chalcopyrite zinc germanium arsenide
functional: r2SCAN-L
calculated widest gap in the density of states around EF: 0.385 eV
calculated ε(lowest unoccupied) − ε(highest occupied): 0.385 eV
measured: band gap = 1.15 eV (chalcopyrite, at Γ)

Mo1 N1 Ti1 in P4/nmm
functional: DFT-PBEsol
bulk elastic modulus: 263 GPa

Cr2 In1 O8 Sc1 in P-3m1
functional: DFT-r2SCAN
remark: doubtful: two programs disagree under PBEsol
enthalpy of formation: -2.1 eV per atom

O3 Re1 Sr1 in C2/m, (110) face, 15.6 Å thick
functional: DFT-HSE06
calculated E_gap: 1.7 eV